Simulation summary

orthorhombic Tl₂LiAgI₂Cl₂ (No. 25)
functional: BEEF-vdW
remark: doubtful
harmonic mean of the directional hole effective masses: 1.309 m₀